{"compound": "Co2Fe6N", "space_group": "I4/mmm", "system": "(101)-oriented surface, film 12.3 angstroms in thickness", "method": "HSE06", "net magnetization [μ_B/atom]": 2.42}
{"compound": "Ti3In2", "system": "(10-11) film, about 8 Å thick ({411} on the underlying cubic axes)", "method": "optB86b-vdW", "net magnetization [μ_B/atom]": 0.25}